Simulation summary

We ran HSE on CaNbO3 in R3c and found that its average DOS within approximately ±0.2 eV of the Fermi level is 0.268 states/eV per atom.
When monoclinic In₃Al₃AsN₄Sb in No. 8 is calculated with HSE (remark: doubtful: it includes the strain energy of another functional's geometry), the heat of formation is -0.28 eV/atom.